Task: estimate the DFT-LDA result for rs-MgO (16-f.u. supercell, 4 Mg replaced with Cd) (space group P1, single quasi-random configuration, relaxed stress-free cell, referred to pseudocubic axes a ≤ b ≤ c) (remark: not checked against measurements; includes local shifts around the defects).
Answer: average polar shift of Mg in the a direction 0.001 Å, average polar displacement of Mg along b 0.000 Å, mean polar off-centring of magnesium along the c axis 0.000 Å and ionic contribution to the polarization based on formal charges 0.0 μC cm⁻²